Q: What does HSE06 give for a Hf atom (bonded to 6 O at 2.05 to 2.30 Å; 2.1 Å from the defect's centre; 4.1 Å into the monoclinic HfO2 from the interface) at an O vacancy (charge 0; 5.9 Å into the monoclinic HfO2 from the interface) in a stack of interface model of monoclinic HfO2(001) on a-SiO2 (remark: one small model of the interface)?
A: The q_Hf (IAO, ground state) is 1.30 e.

Task: estimate the HSE06 result for a Hf atom (bonded to 6 O at 1.97 to 2.41 Å; 4.3 Å from the defect's centre; 0.7 Å into the amorphous SiO2 from the SiO2/Hf0.5Zr0.5O2 interface nearest the channel's lower face) at interstitial H (charge +1; 2.8 Å into the amorphous SiO2 from the SiO2/Hf0.5Zr0.5O2 interface nearest the channel's lower face) in a stack of Hf0.5Zr0.5O2/SiO2/Si(001) (remark: one small model of the interface).
Answer: q_Hf (IAO, ground state) 1.67 e